Simulation summary

Cu3VSe2S2 in Cmm2
functional: GGA-PBEsol
mixing enthalpy with respect to P-43m Cu3VSe4 and P-43m Cu3VS4: -3.172 meV/atom